Computed values

According to r2SCAN, Ga$_{2}$PbO$_{4}$ in Ama2 has a Raman shift of the strongest line of 79 1/cm, a percent area of the most intense Raman band of 27, a differential Raman cross section per unit volume of the strongest line of 140 ×10⁻⁹ per cm per sr, a Raman efficiency summed over all modes of 500 ×10⁻⁹ per cm per sr and an average high-frequency dielectric constant ε$_{∞}$ of 3.86.